{"formula": "hafnium dioxide", "sg": "Pca21, no. 29", "case": "Ta-on-Hf substitution next to H in an interstitial position, charge -3, spin 1/2, about C1 symmetry, nucleus: O with 3 Hf at 2.04 to 2.61 Å and 1 Ta at 2.11 Å, 2.11 Å from the atom with the most spin", "xc": "r²SCAN on HSE06 geometries", "remark": "the electron may be partly the host's own; in a test radical the isotropic part was over 25% off the all-electron value", "isotropic part of the ¹⁷O hyperfine tensor [MHz]": -3.59, "¹⁷O dipolar hyperfine coupling T (A∥ = a_iso + 2T) [MHz]": -4.66}
{"formula": "MgO", "sg": "Fm-3m", "case": "F on O's site next to Ti on Mg's site, charge 0, spin 3/2, about Cs symmetry, nucleus: O with 6 Mg at 2.10 to 2.13 Å, 3.58 Å from the atom with the most spin, mean of 2 alike", "xc": "hybrid DFT (HSE06)", "isotropic part of the ¹⁷O hyperfine tensor [MHz]": -4.41, "¹⁷O dipolar hyperfine coupling T (A∥ = a_iso + 2T) [MHz]": -0.47, "¹⁷O quadrupolar coupling constant C_Q [MHz]": 0.39, "quadrupolar asymmetry parameter η_Q": 0.35, "Voronoi spin population of the atom [electrons]": 0.010, "N_s↑ − N_s↓ in the atom's PAW sphere [electrons]": 0.001}
{"formula": "HfZrO4", "sg": "Pc", "case": "Al on Hf's site next to Y on Hf's site, polar orthorhombic phase, Hf and Zr in alternate (001) planes, charge -1, spin 1/2, about C1 symmetry, nucleus: O with 1 Al at 1.90 Å, 1 Zr at 2.33 Å and 1 Y at 2.56 Å, with the most spin", "xc": "PBEsol on HSE06 geometries", "remark": "this charge is never the stable one", "isotropic part of the ¹⁷O hyperfine tensor [MHz]": -30.0, "¹⁷O dipolar hyperfine coupling T (A∥ = a_iso + 2T) [MHz]": -86.7, "¹⁷O quadrupolar coupling constant C_Q [MHz]": -8.57, "Voronoi spin population of the atom [electrons]": 0.578}
{"formula": "alpha-quartz germanium oxide", "sg": "P3121, no. 152", "case": "F-on-O substitution next to a F-on-O substitution, charge +1, spin 1/2, about C1 symmetry, nucleus: O with 2 Ge at 1.73 to 1.74 Å, 1.73 Å from the atom with the most spin", "xc": "DD-PBE0 on HSE06 geometries", "remark": "this charge is never the stable one", "isotropic part of the ¹⁷O hyperfine tensor [MHz]": -136, "¹⁷O dipolar hyperfine coupling T (A∥ = a_iso + 2T) [MHz]": -10.4, "¹⁷O quadrupolar coupling constant C_Q [MHz]": -9.05, "Voronoi spin population of the atom [electrons]": 0.067}
{"formula": "rutile titania", "sg": "P42/mnm, no. 136", "case": "Rh-on-Ti substitution, charge +2, spin 3/2, about C2 symmetry, nucleus: O with 1 Rh at 1.97 Å and 2 Ti at 1.97 to 1.98 Å, 1.97 Å from the atom with the most spin, mean of 2 alike", "xc": "PBEsol on HSE06 geometries", "remark": "the ground state is unsure", "isotropic part of the ¹⁷O hyperfine tensor [MHz]": -0.33, "¹⁷O dipolar hyperfine coupling T (A∥ = a_iso + 2T) [MHz]": -1.69, "¹⁷O quadrupolar coupling constant C_Q [MHz]": -5.48, "Voronoi spin population of the atom [electrons]": 0.050}
{"formula": "hafnon (hafnium orthosilicate)", "case": "N-on-O substitution next to a P-on-Si substitution, charge +1, spin 1/2, about Cs symmetry, nucleus: O with 1 P at 1.54 Å and 2 Hf at 2.21 to 2.36 Å, 2.66 Å from the atom with the most spin, mean of 2 alike", "xc": "r²SCAN on HSE06 geometries", "remark": "in a test radical the isotropic part was over 25% off the all-electron value", "isotropic part of the ¹⁷O hyperfine tensor [MHz]": -3.98, "¹⁷O dipolar hyperfine coupling T (A∥ = a_iso + 2T) [MHz]": -6.11}
{"formula": "baddeleyite (zirconium oxide)", "case": "Co-on-Zr substitution, charge -2, spin 3/2, about C1 symmetry, nucleus: O with 2 Zr at 1.97 to 2.09 Å and 1 Co at 2.06 Å, 2.06 Å from the atom with the most spin", "xc": "r²SCAN on HSE06 geometries", "remark": "in a test radical the isotropic part was over 25% off the all-electron value", "isotropic part of the ¹⁷O hyperfine tensor [MHz]": -14.5, "¹⁷O dipolar hyperfine coupling T (A∥ = a_iso + 2T) [MHz]": -2.65}
{"formula": "hexagonal lanthanum(III) oxide", "case": "Y-on-La substitution next to an O monovacancy, charge +1, spin 1/2, on the O site with 6 La at a mean 2.73 Å, about Cs symmetry, nucleus: O with 1 Y at 2.26 Å and 3 La at 2.37 to 2.50 Å, 3.65 Å from the atom with the most spin, mean of 2 alike", "xc": "hybrid DFT (HSE06)", "isotropic part of the ¹⁷O hyperfine tensor [MHz]": -5.68, "¹⁷O dipolar hyperfine coupling T (A∥ = a_iso + 2T) [MHz]": -1.64, "¹⁷O quadrupolar coupling constant C_Q [MHz]": -0.81, "quadrupolar asymmetry parameter η_Q": 0.26, "Voronoi spin population of the atom [electrons]": 0.045, "N_s↑ − N_s↓ in the atom's PAW sphere [electrons]": 0.001}
{"formula": "beta-gallia", "sg": "C2/m, no. 12", "case": "S-on-O substitution next to a S-on-O substitution, charge +1, spin 1/2, on the O site with 3 Ga at a mean 1.91 Å and the O site with 3 Ga at a mean 1.91 Å, about Ci symmetry, nucleus: O with 4 Ga at 1.87 to 2.12 Å, 2.88 Å from the atom with the most spin, mean of 2 alike", "xc": "hybrid DFT (HSE06)", "remark": "this charge is never the stable one", "isotropic part of the ¹⁷O hyperfine tensor [MHz]": -10.2, "¹⁷O dipolar hyperfine coupling T (A∥ = a_iso + 2T) [MHz]": -2.60, "¹⁷O quadrupolar coupling constant C_Q [MHz]": -1.90, "quadrupolar asymmetry parameter η_Q": 0.35, "Voronoi spin population of the atom [electrons]": 0.015, "N_s↑ − N_s↓ in the atom's PAW sphere [electrons]": 0.001}
{"formula": "corundum (aluminium oxide)", "case": "F-on-O substitution next to a N-on-O substitution, charge -1, spin 1/2, about C1 symmetry, nucleus: O with 4 Al at 1.86 to 1.90 Å, 1.87 Å from the atom with the most spin", "xc": "r²SCAN on HSE06 geometries", "remark": "this charge is never the stable one; in a test radical the isotropic part was over 25% off the all-electron value", "isotropic part of the ¹⁷O hyperfine tensor [MHz]": -106, "¹⁷O dipolar hyperfine coupling T (A∥ = a_iso + 2T) [MHz]": -6.50}
{"formula": "alpha-quartz silicon dioxide", "sg": "P3221, no. 154", "case": "K in an interstitial position, charge 0, spin 1/2, about C1 symmetry, nucleus: O with 2 Si at 1.58 to 1.68 Å, 1.68 Å from the atom with the most spin", "xc": "DD-PBE0 on HSE06 geometries", "remark": "this charge is never the stable one", "isotropic part of the ¹⁷O hyperfine tensor [MHz]": -138, "¹⁷O dipolar hyperfine coupling T (A∥ = a_iso + 2T) [MHz]": -14.5, "¹⁷O quadrupolar coupling constant C_Q [MHz]": -4.41, "Voronoi spin population of the atom [electrons]": 0.105}